Calculated properties

Mo₈C₃P (P422) by AM05 (remark: doubtful: it includes the strain energy of another functional's geometry) => mixing enthalpy with respect to I4/mcm Mo₂P and I4/mcm Mo₂C 53.58 meV atom⁻¹
Mo₈CP₃ (P422) by AM05 (remark: doubtful: it includes the strain energy of another functional's geometry) => mixing enthalpy with respect to I4/mcm Mo₂P and I4/mcm Mo₂C 46.46 meV atom⁻¹